Simulation summary

1. a Si vacancy near the interface of pseudomorphic Si0.5Ge0.5 on Si(001), 2.1 Å into the Si0.5Ge0.5 from interface 1, at a site bonded to 2 Ge + 2 Si: TASK (remark: one site in one model; the same calculation in HSE06 missed its lab check) thermodynamic charge transition level ε(-1/-2) referenced to the Si$_{0.5}$Ge$_{0.5}$ valence band maximum 0.22 eV